cubic RuS2(100) covered by tetragonal Cu2WS4(001); r2SCAN+rVV10 with HSE06 band edges; valence offset (film less substrate): -0.24 eV; conduction offset (film less substrate): 0.31 eV
Ibam Ba2ZnSb2(010) on Ia-3 Lu2O3(100); r2SCAN+rVV10 with HSE06 band edges; valence offset (film less substrate): 3.87 eV; conduction offset (film less substrate): -1.23 eV